Computed values

| formula | space group | functional | bulk elastic modulus [GPa] |
|---|---|---|---|
| As₂Ga₂In₃P₃ | R3m | MACE-MPA-0 (machine-learned potential) | 62 |